Crystal	Symmetry	Case	Theory	Remark	Result
extra tin atom in phosphosilicate glass with a 1:8 P-to-Si ratio	-	charge state q = +3, electron chemical potential at midgap, average over the cells' most stable sites	DD-PBE0 on r2SCAN geometries	not checked against measurements; the glass is a bond-switching model; charge or spin leaves the guest in some cells	solution energy (against a free Sn atom) 1.68 eV
NbC	Fm-3m	interstitial In	optB86b-vdW on r2SCAN geometries	not checked against measurements; it pushes an atom of C off its site	solution energy (against bulk In) 10.80 eV
NbSi2	P6222	Y_Si	RPBE on r2SCAN geometries	not checked against measurements	solution energy (against bulk Y and bulk Si) 2.79 eV
an extra Pt atom in amorphous InGaZnO4	-	charge +2, Fermi level at mid-gap, mean over cells' lowest sites	r2SCAN	not checked against measurements; a learned potential made the glass	solution energy (against bulk Pt) 0.22 eV; solution energy (against a free Pt atom) -5.44 eV